Computed values

We ran GGA-PBEsol on WMoIrRh [Pmmm] and found that its average volume per atom is 14.5 Å³ per atom. We ran rVV10 on FePb2C6P6 [P-3] and found that its average volume per atom is 23.1 Å³ per atom. When In6S7 [P21/m] (-0.8% uniaxial strain along [010]) is calculated with PET-MAD-S 1.6 (machine-learned potential), the E_strain is 0.342 meV/atom and the axial stress under uniaxial loading (tensile positive) is -0.600 GPa. When Ba2MgF6 [I4/mmm] is calculated with vdW-DF2, the average volume per atom is 15.7 Å³ per atom.